| Compound | Case | Theory | Remark | Binding energy of the Co 2p3/2 photoemission line (zero at the Fermi level, calibrated using one measured line) [eV] |
|---|---|---|---|---|
| clean Co(0001) | surface Co atom (bonded to 9 Co, and to W of the adsorbate; 0.1 Å below the adsorbate-free surface's top heavy atom) beside reacted WOCl4 (split into Cl3OW (on Co) and Cl (on Co)), surface coverage 1.19 nm⁻² | r²SCAN ΔSCF on r²SCAN+rVV10 geometries | its lab check passed, but had no case like this; its calibration, in a metal, may not carry over; other products may be lower; about the mean of a spin-split line | 778.61 |